DFT results

Task: estimate the PBEsol+D3 result for ZnCd2HgS3Se (space group #6) (remark: doubtful: it includes the strain energy of another functional's geometry).
Answer: mixing enthalpy with respect to Pm Cd3HgS3Se and Pm Zn3HgS3Se 11.35 meV per atom